{"formula": "rubidium mercury zinc fluoride Rb3Hg2ZnF9", "sg": "P-3m1, No. 164", "xc": "DFT-r2SCAN", "Bader partial charge averaged over Rb sites [e]": 0.91, "Bader partial charge averaged over Hg sites [e]": 1.31, "Bader partial charge averaged over Zn sites [e]": 1.53, "Bader partial charge averaged over F sites [e]": -0.77}